Simulation summary

The band of the symmetric Si-Cl stretch of Cl bonded to Si (mixed with the skeletal bend at SiH bonded to two Cl and O; one mode per cell) at the reacting site before the step O-SiHCl2* + H2O → O-SiHCl(OH)* + HCl (earlier: SiHCl3 binds at O-H and loses Cl as HCl) on a-SiO₂ surface at a coverage of 4.1 OH/nm² (computational cell 1.5 nm² in area) was studied in rev-vdW-DF2 (remark: such values missed their lab check in r2SCAN+rVV10; one small patch, and a learned potential made the glass; less sure, as it couples to atoms that were held), where its harmonic frequency ω equals 483 cm-1.
Within r2SCAN+rVV10, a gain peak (mostly the rock of CH3 bonded to N; the lower in wavenumber of 2 such) in the infrared difference spectrum (after less before, reacting groups only, field normal to the surface, 20 cm-1 line width) of the step SiMe3(NMe2) → SiMe3* + NMe2* on unpassivated Si(100) reconstructed into asymmetric dimers with p(2×2) periodicity (computational cell 1.2 nm² in area) (remark: the product may have lower forms) is found to have a harmonic frequency ω of 1150 cm-1.
The band of the C-H stretch of CH3 bonded to N (the 3rd highest in wavenumber of 3 such; 2 modes per cell) at the reacting site after the step N-H* + Hf(NEtMe)4 → N-Hf(NEtMe)3* + HNEtMe on AlN(101̄0) fully covered with Al–NH₂ and N–H groups (one adsorbate per top-layer Al or N) (computational cell 0.9 nm² in area) was studied in GGA-PBEsol (remark: the product may have lower forms), where its intensity-weighted ⟨ν̃_harm⟩ equals 2806 cm-1.
Within PBEsol at r2SCAN's lattice, the Ti_Si–B_Si complex in beta-Si₃N₄ (charge -1, Cs symmetry, local vibrational mode: the 3rd highest of 3, mostly of atoms other than the defect's B, in a phonon gap) (remark: its lab check passed, but had no case like this; may lie within the host's longitudinal optical band) is found to have a harmonic frequency ω of 773 cm-1.
The band of the Hf-O stretch of OH bonded to Hf (mixed with the torsion of OH bonded to Hf; 3 modes per cell) on hydroxylated m-HfO₂(1̄11) surface (OH coverage: 2.3 nm⁻² terminal, 2.3 nm⁻² bridging) (computational cell 1.3 nm² in area) was studied in GGA-PBEsol (remark: such values missed their lab check in r2SCAN+rVV10), where its intensity-weighted ⟨ν̃_harm⟩ equals 512 cm-1.
Within HSE06 at r2SCAN's lattice, the N_O–N_O complex in Si₂N₂O (Cmc2₁) (charge +2, C1 but nearly Cs symmetry, local vibrational mode: the 2nd highest of 2, in a phonon gap) (remark: its lab check passed, but had no case like this) is found to have a harmonic frequency ω of 855 cm-1.
The Oᵢ–Hᵢ complex in InGaZnO₄ (P2/m) (Ga and Zn ordered in rows, charge +1, C1 symmetry, local vibrational mode: the 3rd highest of 4, shared by the defect's O and H) was studied in r²SCAN (remark: its lab check passed, but had no case like this), where its harmonic frequency ω equals 983 cm-1, its ω_harm (defect H → D) equals 982 cm-1, its harmonic LVM frequency with the defect's ¹⁶O replaced by ¹⁸O equals 967 cm-1 and its harmonic wavenumber ν̃ with oxygen-18 substituted for one oxygen-16 atom at a distance of 1.45 Å from the defect's oxygen equals 949 cm-1.
Within RPBE at r2SCAN's lattice, the Sc_Si–C_Si complex in 4H-SiC (4H polytype, charge 0, Cs symmetry, local vibrational mode: the 2nd highest of 4) (remark: may lie within the host's longitudinal optical band) is found to have a harmonic frequency ω of 982 cm-1.